Crystal, Space group, System, Functional, Remark, Quadrupole coupling eQVzz/h of ⁴³Ca [MHz], Net spin on the atom (in its Voronoi cell) [electrons]
monoclinic HfO2, P21/c, "Ca on Hf's site next to Ta on Hf's site, charge 0, spin 1/2, about C1 symmetry, nucleus: Ca with 7 O at 2.25 to 2.37 Å, part of the defect, 2.35 Å from the atom with the most spin", DD-PBE0 on HSE06 geometries, this charge is never the stable one, -3.39, 0.015